crystal & space group & case & functional & remark & net magnetic moment [μB/atom] \\
\hline
orthorhombic barium nickel tetrafluoride (BaNiF4) & Cmc21, orthorhombic & - & PBEsol+U & - & 0.3 \\
tetragonal UIr2Ge2 & P4/nmm, tetragonal & (100) surface, 8.3 Å thick layer & vdW-DF2 & not the ground state & 0.4 \\
Fe7Co & Fmmm & (110) surface, 5.9 Å film & DFT-r2SCAN & - & 2.7 \\
rhombohedral NiCu & R-3m, rhombohedral & (10-11) surface, 4.3 Å thick layer & DFT-HSE06 & - & 0.5 \\